Calculated properties

Compound & Case & Theory & Remark & Stable charge with the Fermi level at the VBM of GaN [e] & Stable charge with the Fermi level at the CBM of GaN [e] \\
\hline
interfacial N dangling bond backed by three Ga, with F added, in Al$_{2}$SiO$_{5}$/GaN(0001) & 1.2 Å into the GaN from interface 2, the N face, (000-1), of GaN against Al2SiO5 & HISS & one site in one model; shallow levels aren't counted; a lower structure may be missing; the passivant doesn't stay bonded at the defect; the defect moves or rebonds away from this site; its depth differs with its charge & 0.00 & -2 \\
Fe on Ga's site near the interface of SiO2 on the polar faces of GaN & 3.2 Å into the GaN from interface 1, the Ga face, (0001), of GaN against SiO2 & hybrid DFT (HSE06) & one site in one model; shallow levels aren't counted & 0.00 & -1 \\
Al vacancy near the interface of Al$_{0.5}$Ga$_{0.5}$N strained in-plane to the GaN(0001) lattice & 4.1 Å into the Al0.5Ga0.5N from interface 1, the Ga face, (0001), of GaN against Al0.5Ga0.5N, at a site bonded to 4 N & hybrid DFT (HSE06) & one site in one model; shallow levels aren't counted; the defect moves or rebonds away from this site & 4 & -3 \\
S on N's site with added H near the interface of Al2O3 on GaN(0001) & 4.1 Å into the GaN from interface 1, the Ga face, (0001), of GaN against Al2O3 & DFT (r2SCAN) & one site in one model; shallow levels aren't counted; its depth differs with its charge & 2 & 0.00 \\